DFT results

evGW0@r²SCAN predicts that Bi3BrO4 (P4/mmm, No. 123) has a calculated E_g (direct) of 2.475 eV and a 50th-percentile optical transition energy of 6.859 eV.